When Cu2HgSnS2Se2 in C2 is calculated with SevenNet-l3i5 (machine-learned potential), the Hill-averaged shear modulus G_H is 16.40 GPa, the E_VRH is 44.93 GPa, the ν (Hill average) is 0.370, the longitudinal acoustic velocity (polycrystalline average) is 3.679 km s⁻¹, the transverse wave speed c_T in a polycrystalline solid is 1.672 km s⁻¹ and the Θ_D (elastic) is 195.5 K. When Pt3STe5 in R3 is calculated with r²SCAN+D3(BJ), the volume per atom is 24 Å³/atom. When ordered CaZn0.25Cd0.75Si in Imm2 is calculated with PBEsol, the D(E) averaged from about 0.4 eV below to about 0.4 eV above E_F is 0.227 states/eV per atom and the highest zone-center phonon frequency of the computed cell is 323.1 cm⁻¹. When Al2Pd3Zn in P4/mmm is calculated with AM05, the formation energy per atom is -0.8 eV per atom. We ran GW (G0W0@HSE06) on KLi2F3 in Immm (-1.6% biaxial strain in the (010) plane) and found that its calculated minimum vertical band gap is 11.97 eV. We ran PET-MAD-S 1.6 (machine-learned potential) on BaCdIn3 in I-4m2 (-2% uniaxial strain along [100]) (remark: without LO-TO splitting) and found that its highest optical phonon frequency at Γ is 159 cm⁻¹. We ran PET-OMat-S+D3(BJ) (machine-learned potential) on BClBrI in P21/m (at 3 GPa) and found that its lowest ω_opt(Γ) (< 0 if imaginary) is 44.49 cm⁻¹. We ran r²SCAN-L on GaAlNSb in P3m1 and found that its formation energy per atom is -0.4 eV per atom.